HfO<sub>2</sub>/Si(001), Si atom (bonded to 1 P at 2.29 Å and 3 Si at 2.34 to 2.40 Å; bonded to the added P; 1.8 Å into the Si from the interface) at a Si dangling bond (backed by three Si) with P in place of the Si (charge 0; 0.5 Å into the Si from the interface) in a stack by HSE06 ΔSCF (remark: atoms' shifts narrowly missed their lab check; one small model of the interface; the frozen core made Si's shifts 12% too large in test molecules) => Si 2p core-level shift relative to the mean binding energy inside defect-free Si 0.44 eV
aqueous cleavage of the Sn-O bond of Sn(OH)3-OSn(OH)2CH3 (a cluster model of a tin-oxo resist) by OH⁻, 3 extra explicit H2O, [etchant] = 1 M, hydrolysis pathway by LC-ωPBE-D3(BJ)/SMD//B3LYP-D4 (remark: this method missed its lab check; the metal has fewer neighbors than in many solids, so may react far more easily than its film; the metal may hold too few waters; ωB97M-V's barriers on metals are below measured ones; forms with a further bridge, which can be much lower, were left out) => ΔG‡(25 °C, largest rise from reactants or any earlier minimum) 26.3 kJ mol⁻¹, log10 of the per-bond transition state theory rate in s⁻¹ at 25 °C in 1 M etchant 8.2
clean tungsten (110) surface, reaction HCOOH → CHO2* + H* (by C-H scission), 1.13 nm² of surface per supercell by r2SCAN+rVV10 => C–H separation at the saddle point for the bond that breaks 1.41 angstrom, TS imaginary frequency (lower bound) 538 cm^-1, zero-point correction to the activation energy measured from the separated reactants -0.14 eV
Ni-substituting W at the [001] symmetric tilt Σ5 (310) grain boundary in CsCl-type NiAl, A = 0.78 nm² per solute by RPBE (remark: not checked against measurements) => ΔW<sub>sep</sub> per solute atom (Rice-Wang), solute at the most stable site of either fracture surface, negative for embrittlement 0.45 eV
bare Cu(111), ordered monolayer of the carboxylic acid C9H18O2 (R-COOH → RCOO* + ½ H2, R = octyl), 5.21 molecules per nm², 2 per cell by optB88-vdW on rev-vdW-DF2 geometries (remark: not checked against measurements; noisy by about 0.05 eV) => bare-substrate work function 5.08 eV
N_O defect in a-In-Ga-O (In/Ga = 3/1), O site with O–In bonds of 2.06, 2.07 and 2.10 Å before defect formation, ε<sub>F</sub> at the CBM, μ = ½E(N<sub>2</sub>) and ½E(O<sub>2</sub>) by HSE06 (remark: a learned potential made the glass; not checked against measurements, and a related check on crystals missed; one site in one model) => formation energy in charge state +1 5.03 eV, formation energy in charge state -1 4.92 eV
surface step H<sub>2</sub>O* + F* ⟶ HF* + OH* on tetragonal WSi<sub>2</sub>(112) terminated by Si by r2SCAN+rVV10//rev-vdW-DF2 (remark: the same calculation in rev-vdW-DF2 missed its lab check; the surface itself rearranges) => activation barrier with respect to the separately adsorbed reactants 0.70 eV
InGaZnO<sub>4</sub> (amorphous, low density, 4.75 g/cm³), O atom (bonded to 1 In and 2 Ga; 3.73 Å from the defect) at interstitial H (charge -1; as a hydroxyl; nearest metals Zn at 2.5 Å, In at 2.6 Å, Zn at 2.6 Å, In at 3.0 Å and Zn at 3.0 Å) by LAK on r2SCAN geometries (remark: such values missed their lab check; a learned potential made the glass; it may ionize in a larger cell; metals trap two of the electrons, and in HSE06 such forms are almost never as stable as charge +1) => C_Q(¹⁷O) 5.53 MHz
amorphous Si<sub>3</sub>N<sub>4</sub> slab bearing 4.3 NH<sub>2</sub> and 4.3 NH per square nanometer of surface, etch step (*N)3Si(NH2) + HF(g) + H2O(g) → (*N)3SiF + H2O(g) + NH3(g) (HF replacing NH2, with H2O as the proton's relay), four-coordinate Si site, Si-N = 1.73/1.73/1.79/1.79 Å in the initial state, 1.73 Å bond dissociates, 1.16 nm² periodic cell by RPBE//r2SCAN+rVV10 (remark: r2SCAN+rVV10 missed its lab check on barriers; a higher saddle may lie on the way; its edge-sharing tetrahedra may be unusually reactive; one patch of a glass that a learned potential made; one site of one small amorphous model; the saddle covers only a later part of the step; the saddle covers only part of the step; the surface is metastable, as it has a lower form) => reverse barrier from the adsorbed products 1.55 eV
gas-phase reaction SnHBr3 → SnHBr2 + Br by ωB97M(2)//PBE0-D3(BJ) => bond dissociation enthalpy (BDE) at 298 K 312.3 kJ mol⁻¹
m-ZrO<sub>2</sub>, Pd<sub>Zr</sub>, lowest-energy configuration for each charge state by r2SCAN (remark: not checked against measurements) => lowest principal value of the force dipole tensor at defect charge q = -2, Fermi level at the top of the valence band (positive when it dilates the crystal) -1.0 eV, elastic dipole P<sub>mid</sub> (intermediate eigenvalue, positive for outward expansion of the crystal), charge -2, E<sub>F</sub> = VBM 7.4 eV, maximum principal elastic dipole, charge -2, E<sub>F</sub> − E<sub>VBM</sub> = 0 (positive for expansion) 11.6 eV
amorphous multicomponent oxide with In, Ga and Zn cations in a mole ratio of 1:3:2, Ga atom (bonded to 4 O; 3.47 Å from the defect) at interstitial H (charge -1; as a hydroxyl; nearest metals Zn at 2.4 Å, Zn at 2.5 Å, Zn at 2.8 Å, In at 2.9 Å and Ga at 2.9 Å) by HSE06 on r2SCAN geometries (remark: such values missed their lab check; a learned potential made the glass; metals trap two of the electrons, and in HSE06 such forms are almost never as stable as charge +1) => ⁷¹Ga NMR quadrupolar coupling parameter C_Q -20.9 MHz
Al (space group Fm-3m, cubic), under (110)[001] shear, all other stress components relaxed by RPBE => true shear stress at a shear strain of 1.4% 0.45 GPa, true shear stress at a shear strain of 3.5% 1.13 GPa, true shear stress at a shear strain of 7% 2.25 GPa, true shear stress at a shear strain of 10.5% 3.38 GPa, true shear stress at a shear strain of 14% 4.43 GPa, true shear stress at a shear strain of 17.5% 5.44 GPa
alpha-Ta, tungsten–vacancy pair moving on the tantalum sublattice, path: the lowest for long-range travel by PBEsol (remark: this method missed its lab check) => energy barrier to migration with the cell volume changed hydrostatically by -1.5% 1.467 eV, energy barrier to migration with the cell volume changed hydrostatically by +1.5% 1.439 eV, migration energy at -2% biaxial strain in the (110) plane for the most favorable orientation 1.419 eV, migration energy at +2% biaxial strain in the (110) plane for the most favorable orientation 1.352 eV, lowest migration barrier over all orientations with uniaxial stress along [100] giving -1% strain 1.457 eV, lowest migration barrier over all orientations with uniaxial stress along [100] giving +1% strain 1.449 eV
amorphous In-Ga-Zn oxide (In:Ga:Zn = 2:1:1), In atom (bonded to 6 O; 3.95 Å from the defect) at an O vacancy holding one H (charge -1; as H on metal; the missing O was bonded to 2 In and 1 Ga; nearest metals Ga at 1.5 Å, In at 1.7 Å, In at 2.3 Å, Ga at 3.8 Å and In at 3.9 Å) by LAK on r2SCAN geometries (remark: such values missed their lab check, which had only other elements; a learned potential made the glass; metals trap two of the electrons, and in HSE06 such forms are almost never as stable as charge +1) => C_Q(¹¹⁵In) 107 MHz
ordered Hf<sub>0.5</sub>Zr<sub>0.5</sub>O<sub>2</sub> (space group P-1, triclinic), Cu<sub>Zr</sub>, ordered phase of the alloy by DD-RSH-CAM => nearest-neighbour Cu–O distance, charge state -3 2.05 angstrom, copper displacement from the lattice site in the -3 charge state 0.33 angstrom